DFT results

Formula  Space group  Method  Volume [Å³/atom]
PdTl2F6  Fm-3m  SevenNet-0 (machine-learned potential)  17
KCdFBrCl  Pm  PBEsol  27
Al5NP3As  Imm2  PBEsol  18
HfTiV2Mo8  Pmm2  r2SCAN  17
InGeS3  P-31m  rVV10  23
Sc9Bi3CN2  P-3m1  HSEsol  18
Al5PSb4  R3m  r2SCAN  28
Ti4Fe2As3  Amm2  PBEsol  14
Cu3AgCd2Ge2S4Se4  C2  HSE06  22
Zr5Al  P-62m  rMS-RPBEl  22
Sn5GeSi2C4  P1  MACE-MPA-0 (machine-learned potential)  19
BeZnTe2  Pmc2_1  PBEsol  25
RbNa2SbO4  I222  r2SCAN  17
PdTl2Cl6  Fm-3m  r2SCAN  26
MgHg2Zn2Se5  I-4m2  PBEsol  26
Co3Ni2Ag3  Cmmm  EAM (force field)  14